Simulation summary

[DFT-r2SCAN] Pb5Se5O in #12: ⟨dNN⟩ (O site, 6-fold coordination) = 2.855 angstrom
[DFT-r2SCAN] Sn6S2OTe3 in C2/m: ⟨dNN⟩ (O site, 6-fold coordination) = 2.666 angstrom